compound	space group	theory	mixing enthalpy with respect to I-4 KMgAsO4 and I-4 KZnAsO4 [meV per atom]
K3Mg2ZnAs3O12	C2	PBEsol	-0.065